First-principles data

crystal, space group, case, functional, remark, result
AlSiSrZn2, I4mm, "V_Al (q = 0) defect, 25-atom cell", r2SCAN, -, mean outward shift of the defect site's first shell of neighbours -0.014 Å; largest shift of a host atom 0.092 Å
As2Rh2Sr, P21/c, -, N12, doubtful: it includes the strain energy of another functional's geometry, formation energy -0.8 eV per atom